Simulation summary

Task: estimate the r²SCAN+rVV10 result for Nb2PtS6 [C2/m].
Answer: field gradient Vzz (Nb) -4.84 ×10²¹ V/m², field gradient's asymmetry (Nb) 0.82, quadrupole coupling size (Nb) 37.4 MHz and highest NQR line (Nb) 5.88 MHz

Q: What does r2SCAN give for NiPt3Cu2 [P4/mmm]?
A: The field gradient Vzz (Ni) is 2.68 ×10²¹ V/m², the field gradient's asymmetry (Ni) is 0.00, the quadrupole coupling size (Ni) is 10.5 MHz, the highest NQR line (Ni) is 5.24 MHz, the field gradient Vzz (Cu) is -0.53 ×10²¹ V/m² and the field gradient's asymmetry (Cu) is 0.00.

Task: estimate the r2SCAN result for EuAl2Ge [Pnma].
Answer: field gradient Vzz (Eu) -1.86 ×10²¹ V/m², field gradient's asymmetry (Eu) 0.19, quadrupole coupling size (Eu) 40.7 MHz, highest NQR line (Eu) 12.1 MHz, field gradient Vzz (Ge) -2.61 ×10²¹ V/m² and field gradient's asymmetry (Ge) 0.48

Q: What does r2SCAN give for SrCa6Ir [C2/c]?
A: The field gradient Vzz (Sr) is -0.61 ×10²¹ V/m², the field gradient's asymmetry (Sr) is 0.67, the quadrupole coupling size (Sr) is 4.47 MHz and the highest NQR line (Sr) is 0.717 MHz.

Task: estimate the r²SCAN+rVV10 result for KMnNpTe3 [P2_1/m].
Answer: field gradient Vzz (K) 0.72 ×10²¹ V/m², field gradient's asymmetry (K) 0.36, quadrupole coupling size (K) 1.04 MHz, highest NQR line (K) 0.534 MHz, field gradient Vzz (Mn) -1.77 ×10²¹ V/m² and field gradient's asymmetry (Mn) 0.46

Q: What does r²SCAN+rVV10 give for SrSn2P2 [P-3m1]?
A: The field gradient Vzz (P) is -2.44 ×10²¹ V/m² and the field gradient's asymmetry (P) is 0.00.

Q: What does r²SCAN+U give for BaCrV2O8 [P-3m1]?
A: The field gradient Vzz (Ba) is -13.5 ×10²¹ V/m², the field gradient's asymmetry (Ba) is 0.00, the quadrupole coupling size (Ba) is 77.1 MHz, the highest NQR line (Ba) is 38.6 MHz, the field gradient Vzz (Cr) is 8.52 ×10²¹ V/m² and the field gradient's asymmetry (Cr) is 0.11.

Task: estimate the r2SCAN result for DyFeB4 [Pbam].
Answer: field gradient Vzz (Fe) -1.12 ×10²¹ V/m² and field gradient's asymmetry (Fe) 0.65

Task: estimate the r²SCAN+rVV10 result for CuHgSeBr [Pmma].
Answer: field gradient Vzz (Cu) 2.49 ×10²¹ V/m², field gradient's asymmetry (Cu) 0.23, quadrupole coupling size (Cu) 13.2 MHz, highest NQR line (Cu) 6.67 MHz, field gradient Vzz (Se) -22.4 ×10²¹ V/m² and field gradient's asymmetry (Se) 0.19

Task: estimate the r2SCAN result for EuMn2P2 [P-3m1].
Answer: field gradient Vzz (Eu) -1.90 ×10²¹ V/m², field gradient's asymmetry (Eu) 0.00, quadrupole coupling size (Eu) 41.6 MHz, highest NQR line (Eu) 12.5 MHz, field gradient Vzz (Mn) -1.64 ×10²¹ V/m² and field gradient's asymmetry (Mn) 0.00

Q: What does r2SCAN give for Sc4Ir2Ag [R-3m]?
A: The field gradient Vzz (Ag) is -0.44 ×10²¹ V/m² and the field gradient's asymmetry (Ag) is 0.00.

Task: estimate the r2SCAN result for KCu3F9 [Amm2].
Answer: field gradient Vzz (K) 0.73 ×10²¹ V/m², field gradient's asymmetry (K) 0.12, quadrupole coupling size (K) 1.06 MHz and highest NQR line (K) 0.530 MHz

Q: What does r2SCAN give for Ti4GeSi7 [P-1]?
A: The field gradient Vzz (Ge) is 11.6 ×10²¹ V/m², the field gradient's asymmetry (Ge) is 0.31, the quadrupole coupling size (Ge) is 54.9 MHz and the highest NQR line (Ge) is 9.09 MHz.

Task: estimate the r2SCAN result for NaAcTiO4 [P4/nmm].
Answer: field gradient Vzz (Na) -0.68 ×10²¹ V/m², field gradient's asymmetry (Na) 0.00, quadrupole coupling size (Na) 1.72 MHz, highest NQR line (Na) 0.858 MHz, field gradient Vzz (Ac) -22.6 ×10²¹ V/m² and field gradient's asymmetry (Ac) 0.00

Task: estimate the r²SCAN+U result for K2CoPt2O6 [C2/m].
Answer: field gradient Vzz (K) -4.28 ×10²¹ V/m², field gradient's asymmetry (K) 0.06, quadrupole coupling size (K) 6.25 MHz, highest NQR line (K) 3.12 MHz, field gradient Vzz (Co) 11.1 ×10²¹ V/m² and field gradient's asymmetry (Co) 0.13

Q: What does r2SCAN give for LaMg2Pd2Sn2 [R-3m]?
A: The field gradient Vzz (Sn) is 1.55 ×10²¹ V/m² and the field gradient's asymmetry (Sn) is 0.00.

Task: estimate the r2SCAN result for K3P6N11 [P4_132].
Answer: field gradient Vzz (P) 4.93 ×10²¹ V/m² and field gradient's asymmetry (P) 0.71

Q: What does r2SCAN give for CaCuGaGe2 [I-4m2]?
A: The field gradient Vzz (Ca) is 0.56 ×10²¹ V/m², the field gradient's asymmetry (Ca) is 0.00, the quadrupole coupling size (Ca) is 0.557 MHz, the highest NQR line (Ca) is 0.119 MHz, the field gradient Vzz (Cu) is -2.10 ×10²¹ V/m² and the field gradient's asymmetry (Cu) is 0.00.

Task: estimate the r2SCAN result for Cu2ZnIn [P4/mmm].
Answer: field gradient Vzz (Cu) -0.61 ×10²¹ V/m², field gradient's asymmetry (Cu) 0.04, quadrupole coupling size (Cu) 3.23 MHz, highest NQR line (Cu) 1.61 MHz, field gradient Vzz (Zn) 2.40 ×10²¹ V/m² and field gradient's asymmetry (Zn) 0.00

Q: What does r²SCAN+U give for Ce4ReBr5 [C2/m]?
A: The field gradient Vzz (Re) is 53.8 ×10²¹ V/m², the field gradient's asymmetry (Re) is 0.83, the quadrupole coupling size (Re) is 2525 MHz and the highest NQR line (Re) is 687 MHz.

Task: estimate the r²SCAN+rVV10 result for 2H-niobium disulphide [P6_3/mmc].
Answer: field gradient Vzz (Nb) -6.88 ×10²¹ V/m², field gradient's asymmetry (Nb) 0.00, quadrupole coupling size (Nb) 53.2 MHz, highest NQR line (Nb) 8.87 MHz, field gradient Vzz (S) -1.57 ×10²¹ V/m² and field gradient's asymmetry (S) 0.00

Task: estimate the r²SCAN+rVV10 result for KNaBr2 [R-3m].
Answer: field gradient Vzz (K) -0.78 ×10²¹ V/m², field gradient's asymmetry (K) 0.00, quadrupole coupling size (K) 1.14 MHz, highest NQR line (K) 0.569 MHz, field gradient Vzz (Na) 0.183 ×10²¹ V/m² and field gradient's asymmetry (Na) 0.00

Task: estimate the r²SCAN+rVV10 result for NaLiCaI4 [Imma].
Answer: field gradient Vzz (Na) 0.24 ×10²¹ V/m², field gradient's asymmetry (Na) 0.59, quadrupole coupling size (Na) 0.599 MHz, highest NQR line (Na) 0.316 MHz, field gradient Vzz (Li) -0.034 ×10²¹ V/m² and field gradient's asymmetry (Li) 0.77

Task: estimate the r2SCAN result for titanite (calcium titanium silicate) [C2/c].
Answer: field gradient Vzz (Ca) 5.28 ×10²¹ V/m², field gradient's asymmetry (Ca) 0.55, quadrupole coupling size (Ca) 5.21 MHz, highest NQR line (Ca) 1.08 MHz, field gradient Vzz (Ti) -8.92 ×10²¹ V/m² and field gradient's asymmetry (Ti) 0.33